{"formula": "4H-SiC", "case": "pair made of a Mg-on-Si substitution and a Ti-on-Si substitution, 4H polytype, charge 0, spin 1, on the quasi-cubic site of Si and the quasi-cubic site of Si, about C1 symmetry, nucleus: Si with 4 C at 1.84 to 1.88 Å, 3.78 Å from the atom with the most spin", "xc": "hybrid DFT (HSE06)", "remark": "the ground state is unsure; the isotropic part lacks core polarization", "²⁹Si Fermi contact term [MHz]": 14.3, "²⁹Si anisotropic hyperfine parameter b (with A∥ = a + 2b) [MHz]": 0.26}